TaIrNi (P6_3/mmc, no. 194) by DFT-HSE06 → bulk modulus 297 GPa
Cs3Rb3Cl2Br4 (C2, no. 5) by DFT-PBEsol → formation energy -1.92 eV per atom
RhZn2Al6 (P-62m, no. 189) by DFT-HSE06 → computed band gap 0.00 eV
Ca3Pd2 (Immm, no. 71) by DFT-HSE06 → lowest optical phonon at the zone centre (negative if imaginary) 57.41 cm⁻¹
HfLuB4 (Pmmm, no. 47) by DFT (LDA) → formation energy -0.94 eV per atom
Ca2SrCl6 (P-62m, no. 189), with the lattice vectors of Ca2SrBr6 by r²SCAN+SOC → computed smallest direct gap 4.923 eV
half-Heusler NbIrSn by GW (G0W0@PBEsol) → computed smallest direct gap 1.664 eV
Mo4GaGe (P4/mmm, no. 123) by DFT-PBEsol → density of states within about 0.2 eV of the Fermi level 0.707 states/eV per atom, shear modulus (Hill average) 86.62 GPa, Young's modulus (Hill average) 230.1 GPa, elastic constant C11 353.1 GPa, elastic constant C12 150.1 GPa, elastic constant C13 166.9 GPa